First-principles data

crystal  system  method  remark  integrated spin density in charge state 0 [μ_B]  nearest-neighbour distance of the C atom (C–Si), q = 0 [Å]  IAO partial charge on C (charge state 0) [e]  Hirshfeld spin population of the most spin-polarized atom, C, charge state 0 [μ_B]
unsaturated bond on a C atom bonded to three Si atoms, close to the interface of SiO2 on the polar faces of 4H-SiC, model 4  interface 2 (SiO2 on the carbon face, (000-1), of 4H-SiC), 0.9 Å into the 4H-SiC  HSE06  one site in one model  1  1.85  -0.83  0.60